DFT results

[r²SCAN+rVV10] AgAsS (Pnma, orthorhombic): formation energy per atom = -0.10 eV per atom
[r2SCAN] ScFe6Ge6 (P6/mmm): formation energy per atom = -0.21 eV per atom
[HSE06] AsGa₄P₃ (P4̄3m, cubic): formation energy per atom = -0.50 eV per atom
[r²SCAN+rVV10] Ag₂CdS₄Si (Pc, monoclinic): formation energy per atom = -0.56 eV per atom
[PBEsol] OZn₂Zr₄ (C2/m, monoclinic): formation energy per atom = -0.98 eV per atom
[vdW-DF3-opt2] ThMgC (P4/nmm): formation energy per atom = -0.26 eV per atom
[HSE06+D3] CrO₃ (Ama2, orthorhombic): formation energy per atom = -1.29 eV per atom; vs observed: formation enthalpy -140 kcal/mol (298 K)
[HSE06] MgN₂Ti (P2/c, monoclinic): formation energy per atom = -1.45 eV per atom
[r2SCAN] Al₁₁NO₁₅ (P1, triclinic): formation energy per atom = -3.13 eV per atom
[r²SCAN0] Sr2AlTaO6 (P4/mmm): formation energy per atom = -3.35 eV per atom
[r²SCANh] Mo₂O₃ (R3̄c, rhombohedral): formation energy per atom = -1.86 eV per atom
[r2SCAN] CaAl2Ge2 (P-3m1): formation energy per atom = -0.48 eV per atom
[r2SCAN] N₆ScZr₅ (C2/m, monoclinic): formation energy per atom = -2.00 eV per atom
[r2SCAN] CoNb₃ (Pm3̄n, cubic): formation energy per atom = -0.01 eV per atom
[r2SCAN] Li6Au3Tl (P21/m): formation energy per atom = -0.44 eV per atom
[r2SCAN] Ga₃Mn₅ (P6₃/mcm, hexagonal): formation energy per atom = -0.18 eV per atom